formula, space group, case, functional, remark, result
HfZr2NbN4, P4/mmm, "Na substituting for Zr, 1 in 8", HSE, -, average DOS within approximately ±0.4 eV of the Fermi level 0.265 states/eV per atom
BaPtGa3, "C2/c, monoclinic", "Cd replacing Ga (5-fold site), 1 out of 18", r²SCAN, -, average DOS within approximately ±0.4 eV of the Fermi level 0.441 states/eV per atom
VCuGa2, "P4/mmm, tetragonal", "neutral interstitial C, 32-atom host supercell", HISS, -, average DOS within approximately ±0.4 eV of the Fermi level 0.189 states/eV per atom
Y6BiO12, R-3, "S substituting for O (3-fold site), 8.33% S", mBEEF, -, average DOS within approximately ±0.4 eV of the Fermi level 0.465 states/eV per atom
Zr2PS2, "R-3m, rhombohedral", -, BEEF-vdW, -, average DOS within approximately ±0.4 eV of the Fermi level 0.348 states/eV per atom
Rh4CuZnGa2, P4/mmm, -, HSE12, -, average DOS within approximately ±0.4 eV of the Fermi level 0.307 states/eV per atom
Ti3Pt, "Pm-3n, cubic", "Co replacing Pt, 1 out of 8", r²SCAN, -, average DOS within approximately ±0.4 eV of the Fermi level 1.194 states/eV per atom
FePd2Ni5, "Pbam, orthorhombic", "neutral Ni-on-Fe antisite defect, 32-atom host supercell", HSE, "doubtful: the cells may be in different spin or electronic states, so their differences needn't come from the stated change", average DOS within approximately ±0.4 eV of the Fermi level 0.336 states/eV per atom; spin polarisation near the Fermi level -43.20 %; total magnetization of the cell 31.54 μ_B